Compound & Case & Functional & Remark & Areal density of contacts from the film's O to the electrode's Cu [per nm²] & Shortest length of contacts from the film's O to the electrode's Cu [Å] & Mean length of contacts from the film's O to the electrode's Cu [Å] & Areal density of contacts from the film's Pb to the electrode's Cu [per nm²] & Shortest length of contacts from the film's Pb to the electrode's Cu [Å] & Mean length of contacts from the film's Pb to the electrode's Cu [Å] \\
\hline
short-circuited Cu(001)/PbZr0.5Ti0.5O3(001)/Cu(001) capacitor with a tetragonal P4mm film & 17 cation planes thick, ending in PbO, ordered alloy, fcc Cu strained to fit the film, single domain, at the interface that the polarization points away from & r²SCAN+rVV10 & not checked against measurements; an interface reacted & 15.7 & 1.97 & 2.06 & 12.6 & 2.83 & 2.86 \\